Calculated properties

At the PBE+D3(BJ) level, SnZrGe2O8 (Pmm2) shows a formation enthalpy of -1.9 eV atom⁻¹. According to PET-OMat-S (machine-learned potential), GeScSbTe4 (I-4m2, tetragonal) has a formation enthalpy of -0.4 eV atom⁻¹. At the AM05 level, LaBiAl2O6 (R32, rhombohedral) (remark: doubtful: it includes the strain energy of another functional's geometry) shows a formation enthalpy of -2.7 eV atom⁻¹. According to SevenNet-l3i5 (machine-learned potential), ordered CuIn0.5Ga0.5O2 (P-3m1, trigonal) has a formation enthalpy of -1.2 eV atom⁻¹. According to PBE, TiFeH2 (Cmmm, orthorhombic) (optimized from a Cmmm geometry) has a formation enthalpy of -0.3 eV atom⁻¹. According to LDA, HfTiO2 (P321) (remark: doubtful: it includes the strain energy of another functional's geometry) has a formation enthalpy of -3.0 eV atom⁻¹. According to PBEsol, GaAl3O6 (R32) has a formation enthalpy of -2.8 eV atom⁻¹. At the PBE level, tetranickel nitride (Pm-3m, cubic) shows a formation enthalpy of 0.1 eV atom⁻¹.